First-principles data

According to PBEsol, the band of the O-H stretch of hydrogen-bonded OH bonded to Si (one mode per cell) at the reacting site after the step O-H* + HfCl4 → O-HfCl3* + HCl on OH-terminated amorphous SiO2 (4.1 OH nm⁻²) (A_cell = 1.5 nm²) (remark: not checked against measurements; one small patch, and a learned potential made the glass; the product may have lower forms) has an infrared intensity (per cell, field normal to the surface) of 37 km/mol. According to rev-vdW-DF2, the band of the symmetric Si-H stretch of SiH2 bonded to two Si (one mode per cell) at the reacting site after the step SiH2(g) → SiH2* (at the two atoms of one dimer (bare Si and bare Si)) on pristine Si(001)(2×1) (A_cell = 2.4 nm²) (remark: not checked against measurements; the product may have lower forms) has an infrared intensity (per cell, field normal to the surface) of 34 km/mol. At the r²SCAN+rVV10 level, the band of the wag of NH2 bonded to Al (one mode per cell) at the reacting site after the step N-H* + Hf(NMe2)4 → N-Hf(NMe2)3* + HNMe2 on (10-10) face of AlN whose topmost Al atoms each carry one NH2 and whose topmost N atoms each carry one H (A_cell = 0.9 nm²) (remark: not checked against measurements; noisy force constants; the product may have lower forms; less sure, as it couples to atoms that were held) shows an infrared intensity (per cell, field normal to the surface) of 1.1 km/mol. According to rev-vdW-DF2, the band of the bend of OH bonded to two Hf (mixed with the Hf-O stretch of OH bonded to two Hf; the 2nd highest in wavenumber of 3 such; one mode per cell) at the reacting site before the step O-HfCl3* + H2O → O-HfCl2(OH)* + HCl (earlier: HfCl4 binds at O-H and loses Cl as HCl) on hydroxylated (-111)-oriented monoclinic HfO2 surface with 2.3 × 10¹⁴ terminal and 2.3 × 10¹⁴ bridging OH per cm² (A_cell = 1.3 nm²) (remark: not checked against measurements; less sure, as it couples to atoms that were held) has an infrared intensity (per cell, field normal to the surface) of 0.2 km/mol. At the r²SCAN+rVV10 level, the band of the symmetric N-H stretch of weakly hydrogen-bonded NH2 bonded to Si (one mode per cell) at the reacting site after the step N-H* + SiMe3Cl → N-SiMe3* + HCl on β-Si3N4(0001) with 6.0 NH2/nm² and 6.0 NH/nm² (A_cell = 1.5 nm²) (remark: not checked against measurements; the product may have lower forms) shows an infrared intensity (per cell, field normal to the surface) of 1.3 km/mol. According to PBEsol, the band of the bend of OH bonded to three La (the 3rd highest in wavenumber of 6 such; one mode per cell) on hydroxylated hexagonal La2O3(0001), with 10.0 OH per nm² (1.2 nm² cell) (remark: not checked against measurements; one of several forms of this termination; rough, from few k-points) has an infrared intensity (per cell, summed over both in-plane directions) of 110 km/mol. At the PBEsol level, the band of the antisymmetric deformation of SiH3 bonded to O (2 modes per cell) at the reacting site after the step O-H* + SiH3(NSi2H6) → O-SiH3* + disilazane on hydroxylated α-Al2O3(0001) (15.3 bridging OH/nm²) (A_cell = 1.4 nm²) (remark: not checked against measurements; the product may have lower forms; rough, from few k-points) shows an infrared intensity (per cell, summed over both in-plane directions) of 150 km/mol. At the r²SCAN+rVV10 level, the band of the bend of PH bonded to Ga, In and P (the lower in wavenumber of 2 such; one mode per cell) at the reacting site before the step PH3(g) + H* → PH2* + H2(g) (at a surface P atom; with one H on each dimer) on H-covered In0.5Ga0.5P(001)-2×2 (1.3 nm² cell) (remark: not checked against measurements) shows an infrared intensity (per cell, field normal to the surface) of 0.0 km/mol. At the rev-vdW-DF2 level, the band of the wag of OH2 bonded to Ga (mixed with the bend of OH bonded to Ga; the higher in wavenumber of 2 such; 2 modes per cell) on OH/H2O-terminated GaN(0001) (3:1 ratio, all surface Ga atoms capped) (A_cell = 1.0 nm²) (remark: not checked against measurements; the slab has an unscreened polarization field) shows an infrared intensity (per cell, field normal to the surface) of 200 km/mol. According to r²SCAN+rVV10, the band of the Ge-Cl stretch of Cl bonded to Ge (mixed with the motion of the slab's own bonds; 8 modes per cell) on (2×1)-reconstructed Ge(100) surface with each dimer atom capped by a single Cl (A_cell = 1.3 nm²) (remark: not checked against measurements; this method's intensities are noisy on Si and Ge, and weak ones by twofold or more) has an infrared intensity (per cell, field normal to the surface) of 65 km/mol.